Task: estimate the hybrid DFT (HSE06) result for tetragonal Ca1 Ga6 Pd1 (P4/mmm).
Answer: calculated E_g 0.00 eV

Q: What does M06-SX give for tetragonal Ag1 Ba1 F1 Se1 (P4/nmm) (+2% uniaxial strain parallel to [100])?
A: The calculated E_g is 2.34 eV.

Q: What does hybrid DFT (HSE06) give for tetragonal Al1 Ca1 Ga1 S4 (P4/nbm)?
A: The calculated E_g is 3.44 eV.

Q: What does DFT (r2SCAN) give for trigonal C3 Mo2 Ti1 Zr3 (P3m1)?
A: The calculated E_g is 0.00 eV.